{"compound": "the gas-phase protolysis SiClF(CH3)2 + HF → SiClF2CH3 + CH4", "method": "ωB97M-V//ωB97X-D3(BJ)", "ΔrH(298 K) [kJ/mol]": -143.3, "ΔrG(100 °C, 1 bar) [kJ/mol]": -141.3, "ΔrG(200 °C, 1 bar) [kJ/mol]": -140.4, "ΔrG(300 °C, 1 bar) [kJ/mol]": -139.3, "ΔrG(400 °C, 1 bar) [kJ/mol]": -138.1}
{"compound": "gas-phase oxidative addition Mo(EtCp)2 + NH3 → MoH(EtCp)2(NH2)", "method": "PBE0-D3(BJ)//ωB97X-D3(BJ)", "remark": "the same calculation in ωB97M-V missed its lab check on transition metals' reaction enthalpies", "ΔrH(298 K) [kJ/mol]": -43.1}
{"compound": "ligand-exchange pathway from SiH(CH3)3 + SiH4 to SiH2(CH3)2 + SiH3CH3 in the gas phase", "method": "PBE0-D3(BJ)//ωB97X-D3(BJ)", "remark": "not checked against measurements", "ΔrH(298 K) [kJ/mol]": 3.8}
{"compound": "Ta(N(CH3)2)5(g) + CH3OH(g) → Ta(N(CH3)2)4(CH3O)(g) + HN(CH3)2(g)", "method": "ωB97M-V//ωB97X-D3(BJ)", "remark": "this method missed its lab check on transition metals' reaction enthalpies", "ΔrH(298 K) [kJ/mol]": -62.7, "ΔrG(100 °C, 1 bar) [kJ/mol]": -73.0, "ΔrG(200 °C, 1 bar) [kJ/mol]": -75.1, "ΔrG(300 °C, 1 bar) [kJ/mol]": -77.0, "ΔrG(400 °C, 1 bar) [kJ/mol]": -78.8}
{"compound": "gas-phase reaction RuF5 + CH3CH2OH → Ru(CH3CH2O)F4 + HF", "method": "ωB97M-V//ωB97X-D3(BJ)", "remark": "this method missed its lab check on transition metals' reaction enthalpies", "ΔrH(298 K) [kJ/mol]": -75.4, "ΔrG(100 °C, 1 bar) [kJ/mol]": -66.9, "ΔrG(200 °C, 1 bar) [kJ/mol]": -64.2, "ΔrG(300 °C, 1 bar) [kJ/mol]": -61.6, "ΔrG(400 °C, 1 bar) [kJ/mol]": -59.0}
{"compound": "the gas-phase protolysis Hf(CH3O)(NH2)3 + NH3 → Hf(NH2)4 + CH3OH", "method": "r2SCAN-D4//ωB97X-D3(BJ)", "remark": "the same calculation in ωB97M-V missed its lab check on transition metals' reaction enthalpies", "ΔrH(298 K) [kJ/mol]": 78.9}
{"compound": "gas-phase protolysis MoCp2Cl2 + HCl → MoCpCl3 + CpH", "method": "PBE0-D3(BJ)//ωB97X-D3(BJ)", "remark": "the same calculation in ωB97M-V missed its lab check on transition metals' reaction enthalpies", "ΔrH(298 K) [kJ/mol]": 43.2}
{"compound": "gas-phase addition of HCOOH to MoOCl4 to form Mo(HCOO)(OH)Cl4", "method": "PW6B95-D3(BJ)//ωB97X-D3(BJ)", "remark": "not checked against measurements; a species has a lower, rearranged form", "ΔrH(298 K) [kJ/mol]": 76.9}
{"compound": "the gas-phase abstraction Al(C2H5)3 + CF3 → Al(C2H4)(C2H5)2 + CHF3", "method": "PBE0-D3(BJ)//ωB97X-D3(BJ)", "ΔrH(298 K) [kJ/mol]": -81.1}
{"compound": "the gas-phase oxidative addition Rh(MeCp) + HBr → RhH(MeCp)Br", "method": "PBE0-D3(BJ)//ωB97X-D3(BJ)", "remark": "the same calculation in ωB97M-V missed its lab check on transition metals' reaction enthalpies", "ΔrH(298 K) [kJ/mol]": -223.4}
{"compound": "the gas-phase protolysis Ru(acac)3 + HI → Ru(acac)2I + Hacac", "system": "Hacac: acetylacetone (enol), acac: acetylacetonate", "method": "r2SCAN-D4//ωB97X-D3(BJ)", "remark": "the same calculation in ωB97M-V missed its lab check on transition metals' reaction enthalpies", "ΔrH(298 K) [kJ/mol]": 52.7}
{"compound": "the gas-phase insertion Ti(N(CH3)2)2Cl2 + SiCl2 → Ti(N(CH3)2)2(SiCl3)Cl", "method": "r2SCAN-D4//ωB97X-D3(BJ)", "remark": "the same calculation in ωB97M-V missed its lab check on transition metals' reaction enthalpies", "ΔrH(298 K) [kJ/mol]": -95.1}